DFT results

## BiSnSbS4, atomically thin sheet
r2SCAN results
mean distance to the nearest neighbour: 2.775 Å
height between the outermost atoms: 9.944 Å
lattice constant a: 3.998 Å
mean distance from the Bi site to its 6 nearest neighbours: 2.857 Å

## cubic TiAu (space group Pm-3m), in the TiPd lattice
PBEsol results
mean distance to the nearest neighbour: 2.714 Å
mean distance from the Au site to its 8 nearest neighbours: 2.714 Å

## VSe2, atomically thin sheet
PBE results
mean distance to the nearest neighbour: 2.495 Å
height between the outermost atoms: 3.153 Å
lattice constant a: 3.349 Å
mean distance from the V site to its 6 nearest neighbours: 2.495 Å

## Zn3In2S6 (space group P3m1), +3.6% biaxial strain in the (0001) plane, other dimensions held
PBE+D3(BJ) results
mean distance to the nearest neighbour: 2.424 Å
shortest distance from In to its first shell of neighbours: 2.490 Å
longest distance from In to its first shell of neighbours: 2.724 Å

## alpha-Si3N4, biaxially strained by +1.5% in the (0001) plane, cell otherwise fixed
PBE results
mean distance to the nearest neighbour: 1.754 Å
shortest distance from N to its first shell of neighbours: 1.747 Å
longest distance from N to its first shell of neighbours: 1.774 Å

## monoclinic HfZrSiGe (space group Pm), biaxially strained by +2% in the (001) plane, cell otherwise fixed
r2SCAN results
mean distance to the nearest neighbour: 2.659 Å
shortest distance from Zr to its first shell of neighbours: 2.749 Å
longest distance from Zr to its first shell of neighbours: 3.102 Å

## BaSrZr2O6 (space group P4/mmm)
PBEsol results
remark: doubtful
mean distance to the nearest neighbour: 2.239 Å
lattice constant c: 8.302 Å
mean distance from the Zr site to its 6 nearest neighbours: 2.076 Å

## tetragonal TiIrCo2 (space group P4/mmm), biaxially strained by +1% in the (110) plane, cell otherwise fixed
r2SCAN results
mean distance to the nearest neighbour: 2.589 Å
shortest distance from Co to its first shell of neighbours: 2.589 Å
longest distance from Co to its first shell of neighbours: 2.615 Å

## 6H-SiC, strained +3.6% in shear between [11-20] and [0001]
PBE results
mean distance to the nearest neighbour: 1.885 Å
shortest distance from Si to its first shell of neighbours: 1.884 Å
longest distance from Si to its first shell of neighbours: 1.909 Å

## AlB5N3P3 (space group Cm), -2.4% biaxial strain in the (001) plane, other dimensions held
PBE+D3(BJ) results
mean distance to the nearest neighbour: 1.598 Å
shortest distance from B to its first shell of neighbours: 1.393 Å
longest distance from B to its first shell of neighbours: 1.866 Å

## trigonal Cd3HgS4 (space group P3m1), uniaxial strain ∥ [11-20]: +2%, transverse dimensions constant
r2SCAN results
mean distance to the nearest neighbour: 2.567 Å
shortest distance from Hg to its first shell of neighbours: 2.581 Å
longest distance from Hg to its first shell of neighbours: 2.590 Å

## tetragonal MoNbN2 (space group P4/mmm), in the HfNbN2 lattice
PBEsol results
mean distance to the nearest neighbour: 2.219 Å
mean distance from the Mo site to its 6 nearest neighbours: 2.219 Å

## GeIn2Te4, sheet, on the lattice of GeBi2Te4
PBEsol results
mean distance to the nearest neighbour: 2.896 Å
height between the outermost atoms: 10.02 Å
mean distance from the In site to its 6 nearest neighbours: 3.015 Å

## cubic K3Bi (space group Fm-3m), +2% uniaxial strain along [110], other dimensions held
r2SCAN results
mean distance to the nearest neighbour: 3.725 Å
shortest distance from Bi to its first shell of neighbours: 3.722 Å
longest distance from Bi to its first shell of neighbours: 3.782 Å

## monoclinic V2O5 (space group C2/c), in the Ta2O5 lattice
r2SCAN results
mean distance to the nearest neighbour: 1.696 Å
mean distance from the V site to its 6 nearest neighbours: 2.007 Å

## orthorhombic ZrPtGe2 (space group Pmn21), strained +3% in shear between [010] and [100]
PBE results
mean distance to the nearest neighbour: 2.586 Å
shortest distance from Ge to its first shell of neighbours: 2.532 Å
longest distance from Ge to its first shell of neighbours: 3.270 Å

## Bi2Te3, atomically thin sheet, ε = +3% along the shortest lattice translation, zero transverse strain
PBEsol results
mean distance to the nearest neighbour: 3.083 Å
height between the outermost atoms: 7.384 Å
shortest distance from Te to its first shell of neighbours: 3.045 Å
longest distance from Te to its first shell of neighbours: 3.242 Å

## monoclinic InGa3As2Sb2 (space group Pm), strained +3.38% in shear between [001] and [010]
PBE results
mean distance to the nearest neighbour: 2.586 Å
shortest distance from Ga to its first shell of neighbours: 2.531 Å
longest distance from Ga to its first shell of neighbours: 2.714 Å

## CdHg4Te5 (space group I-4m2), +1.5% biaxial strain in the (100) plane, other dimensions held
PBE results
mean distance to the nearest neighbour: 2.904 Å
shortest distance from Cd to its first shell of neighbours: 2.895 Å
longest distance from Cd to its first shell of neighbours: 2.905 Å

## Al3B3N4As2 (space group P3m1)
PBE+D3(BJ) results
mean distance to the nearest neighbour: 1.857 Å
lattice constant a: 2.909 Å
mean distance from the As site to its 3 nearest neighbours: 2.345 Å

## cubic TiAl3N4 (space group Pm-3m), in the TiGa3N4 lattice
PBE results
mean distance to the nearest neighbour: 2.151 Å
mean distance from the Al site to its 6 nearest neighbours: 2.151 Å

## trigonal YScAl2O6 (space group P-3m1), in the YLuAl2O6 lattice
PBE results
mean distance to the nearest neighbour: 1.950 Å
mean distance from the Sc site to its 6 nearest neighbours: 2.197 Å

## trigonal Ga2AlPSb2 (space group P3m1), biaxially strained by +2.25% in the (0001) plane, cell otherwise fixed
r2SCAN results
mean distance to the nearest neighbour: 2.543 Å
shortest distance from Sb to its first shell of neighbours: 2.648 Å
longest distance from Sb to its first shell of neighbours: 2.687 Å

## MnPtNi (space group P3m1), on the lattice of MnFeNi
PBEsol results
mean distance to the nearest neighbour: 2.334 Å
mean distance from the Pt site to its 12 nearest neighbours: 2.471 Å